First-principles data

PBE0@PBE run on Li2PdO2 in Immm, #71, uniaxial strain ∥ [010]: -2.25%, transverse dimensions constant finished: calculated lowest direct band-gap energy E_dir = 4.455 eV
r2SCAN meta-GGA run on CdMg2ZnS3Se in Cm, #8 finished: electron effective mass m* = 0.22 m_e